DFT results

compound, space group, theory, result
AgGeSbO5, C2/c, r2SCAN shifted to the HSE06 gap, index of refraction at 589 nm for light polarized 7° from the c-axis 1.93; index of refraction along b at a wavelength of 589 nm 1.97; principal refractive index at 589 nm (axis close to the bc-plane normal) 1.97
ordered IrIn0.5Ga0.5, "P4/mmm, no. 123", r2SCAN meta-GGA, Drude plasma frequency 6.24 eV; root-mean-square Fermi velocity 8.98 ×10⁵ m/s; figure of merit ρ_0λ 11.8 ×10⁻¹⁶ Ω m²; lowest plasma frequency ω_p 5.90 eV; highest plasma frequency ω_p in any direction 6.85 eV; ρ × λ (best axis) 8.81 ×10⁻¹⁶ Ω m²
Y2PtAu3Al4, P-4m2, r2SCAN meta-GGA, volume per atom 19.2 Å³ per atom
Sr3Ca2Mg4, P-3m1, r2SCAN meta-GGA, average Bader volume of Sr 26.7 Å³; average Bader volume of Ca 21.3 Å³; average Bader volume of Mg 51.1 Å³
GaNpSn2Br8, P2/m, r2SCAN+U, minimum Sn–Br interatomic distance 2.88 Å; minimum Np–Br interatomic distance 2.91 Å; minimum Ga–Br interatomic distance 3.06 Å
C12H22N10O8, "P-1, no. 2", r2SCAN+rVV10, occupation n_2p per N atom 2.9; occupied N 2p band center relative to the valence band maximum -5.61 eV
C26H26Cu2N8O8, "P-1, no. 2", r2SCAN+rVV10, bulk modulus divided by modulus of rigidity 1.95; longitudinal sound velocity 4.24 km s⁻¹; shear wave velocity 2.34 km s⁻¹; average sound velocity 2.61 km s⁻¹; Debye temperature (Θ_D) 362 K; theoretical minimum κ_L 1.1 W/(m·K)
Mg2Pd4AuTe, "R-3m, no. 166", r2SCAN meta-GGA, V_zz at the Mg nucleus 0.00 ×10²¹ V/m²
ordered Ta0.5Nb0.5Se2, "C2/m, no. 12", r2SCAN+rVV10, width of the energy range where the principal components of Re ε differ in sign 0.30 eV; average interband contribution to Im(ε) in the 800–2500 nm range 15
AmTc2O8, "P-3m1, no. 164", HSE06 hybrid DFT, calculated electronic band gap 0.00 eV
Ti6MoGa, P-6m2, r2SCAN meta-GGA, width of the energy range where the principal components of Re ε differ in sign 0.00 eV; average interband contribution to Im(ε) in the 800–2500 nm range 54
Ba6Mg7F26, "Immm, no. 71", r2SCAN meta-GGA, E(VB) − E(VB−1) 0.00 eV
C16H15ClN2OS, P-1, r2SCAN+rVV10, average Bader volume of C 9.8 Å³; average Bader volume of H 6.1 Å³; average Bader volume of O 17.3 Å³; average Bader volume of N 13.0 Å³; average Bader volume of S 32.2 Å³; average Bader volume of Cl 29.5 Å³
Au5Si, "P1, no. 1", r2SCAN meta-GGA, Im ε_inter at ħω = 0.5 eV 45; Im ε_inter at ħω = 0.75 eV 54; Im ε_inter at ħω = 1 eV 46; Im ε_inter at ħω = 1.25 eV 39; Im ε_inter at ħω = 1.5 eV 34; Im ε_inter at ħω = 2 eV 23
Y2HfCo9, "R-3m, no. 166", r2SCAN + SOC, anisotropy constant K 2.45 MJ/m³; magnetic anisotropy ΔE 0.29 meV per magnetic atom; magnetic anisotropy field H_K 7.6 T; hardness parameter κ 2.15; upper limit of the energy product 132 kJ/m³; spin contribution to the magnetization 0.81 T
Ba3GaAlGe2, "Imm2, no. 44", r2SCAN meta-GGA, "abs. cross section per particle volume (small sphere in water, 400–700 nm) 13 μm²/μm³; abs. cross section per particle volume (small sphere in water, 700–1350 nm) 4.4 μm²/μm³"